DFT results

Within DFT-PBEsol, Ga₀.₇₅Sc₀.₂₅N (wurtzite), La content 8.33% of cation sites (σ = 0, single SQS configuration, Ga₃₂Sc₁₂La₄N₄₈) (remark: not checked against measurements) is found to have an a-axis lattice parameter of 3.340 Å and a unit-cell dimension along the c axis of 5.242 Å.
Within HSE06 (partly with r²SCAN force constants) + T-matrix and Boltzmann transport, a vacancy on O's site in monoclinic ZrO₂ (3-fold O site, q = +2, 1e20 cm⁻³ defects, no phonon-carrier scattering, relaxation time approximation at 300 K) (remark: the same calculation in r2SCAN missed its lab check on dopants that give free carriers; the defect's scattering is probably a little low; the host's anharmonic force constants fit less well than usual; a lower structure may have been missed; this charge state may not be the stable one) is found to have a frequency below which phonons carry 50% of the heat of 2.6 THz and a phonon mean free path Λ corresponding to a normalized cumulative thermal conductivity of 50% of 31 nm.
Within PBE0-D3(BJ)//ωB97X-D3(BJ), the gas-phase dissociative electron attachment e⁻ + SeMe(vinyl) → SeMe⁻ + C2H3 (remark: not checked against measurements) is found to have a thermodynamic threshold energy at 0 K of 1.47 eV.
NCH₂CH₂N* → NCH₂CHN* + H* on Al/Ni-terminated NiAl(110) was studied in rev-vdW-DF2, where its breaking C-H bond distance at the TS equals 1.63 Å, its magnitude of the TS imaginary frequency with the slab atoms held fixed equals 787 cm⁻¹, its net Bader charge of the adsorbate at the transition state equals -2.70 e and its zero-point energy contribution to the forward activation barrier equals -0.17 eV.
the reaction Co(CH3C(O)CHC(CH2)O)(acac)2* → Co(acac)2* + CH3C(O)CHC(CH2)O* on Al/Co-terminated CoAl(110) (acac: acetylacetonate) was studied in rev-vdW-DF2 (remark: this method missed its lab check; close to its periodic image, so may depend on the cell's size; no saddle was found on the path), where its barrier along the proposed path, relative to the adsorbed reactant equals 0.19 eV.
P migration by the interstitial mechanism in Ru in P63/mmc was studied in DFT (r2SCAN) (remark: not checked against measurements; the small cell strains the interstitial, raising its energy; the small cell strains the saddle, raising its energy), where its classical energy barrier to three-dimensional migration (no ZPE) equals 1.02 eV and its 3D migration energy barrier Em with zero-point correction equals 0.99 eV.
Within r²SCAN+rVV10//rev-vdW-DF2, CH2 adsorbed on Si-terminated Mo3Si(110) (remark: the same calculation in rev-vdW-DF2 missed its lab check) is found to have a ΔE_form (ref. CH₄(g) and H₂(g)) of 0.98 eV.
Within DFT (r2SCAN), an O atom (bonded to 1 In, 2 Ga and 1 Zn; 3.38 Å from the defect) at an O vacancy holding one H (charge -1; as H on metal; the missing O was bonded to 2 Ga and 1 Zn; nearest metals In at 2.0 Å, In at 2.1 Å, In at 2.4 Å, Ga at 2.8 Å and Ga at 3.5 Å) in amorphous InGaZnO4 (remark: such values missed their lab check; a learned potential made the glass; it may ionize in a larger cell; metals trap two of the electrons, and in HSE06 such forms are almost never as stable as charge +1) is found to have a ¹⁷O quadrupole coupling constant (C_Q) of -2.12 MHz and a quadrupolar asymmetry parameter ηQ of 0.79.
Within DFT-PBEsol, randomly placed Al atoms on Rh sites in RhAl in #221 (24% of Rh sites, equivalent to 11.8 per 100 total lattice sites) (remark: a cell changed shape, which a film might not allow) is found to have an electronic density of states at the Fermi energy, N(EF) of 0.37 states/(eV atom).
Within optB88-vdW//r²SCAN+rVV10, the reaction [C6H6N]* + HfCp2Cl2 → Cl* + [C6H6N]Hf(C5H5)2Cl (HfCp2Cl2 = dichlorobis(cyclopentadienyl)hafnium) at a full inhibitor layer of aniline (bound by aniline → C6H6N* + ½ H2; 5.4 per nm²), less one molecule per cell, on Cu(111) (clean surface) (1.48 nm² supercell) (remark: not checked against measurements; a surface atom is drawn up, over an unknown barrier; an inhibitor lifts off the surface, over an unknown barrier; an unconfirmed saddle) is found to have an apparent activation energy relative to the separated reactants of 1.40 eV and a reaction barrier from the adsorbed state of 2.23 eV.
The etch step (*Si)3SiF + H(g) → (*Si)2SiHF + *Si• (H• breaking the Si-Si back bond) on Si(111) whose top-layer Si atoms each carry one F (1.15 nm² surface cell) was studied in transition-state theory on HSE06-D3(BJ)//r²SCAN+rVV10 with a CCSD(T) cluster correction (remark: this method missed its lab check on barriers; semilocal DFT tends to lower or remove radicals' barriers; the saddle may be that of another motion), where its log10 of the pseudo-first-order rate constant in s⁻¹ per free site, from the gas at 1 Torr and 25 °C equals 4.3, its log10 of the pseudo-first-order rate constant in s⁻¹ per free site, from the gas at 1 Torr and 250 °C equals 4.7 and its log10 of the pseudo-first-order rate constant in s⁻¹ per free site, from the gas at 1 Torr and 600 °C equals 5.0.
Within r²SCAN+rVV10, the band of the O-H stretch of weakly hydrogen-bonded OH bonded to Si (the lower in wavenumber of 2 such; one mode per cell) at the reacting site before the step Hf-O-H* + ZrCl4 → Hf-O-ZrCl3* + HCl (earlier: HfCl4 binds at O-H and loses Cl as HCl, then H2O replaces the grafted group's Cl with OH, releasing HCl (three times)) on α-cristobalite SiO2(101) with 4.9 single silanols per nm² (1.6 nm² cell) is found to have a mean bond length ⟨r⟩ of the stretching bonds of 0.969 Å, an axial component of the bond's Cartesian interatomic force constant of 46.8 eV/Å² and a length of the H···O hydrogen bond of 2.29 Å.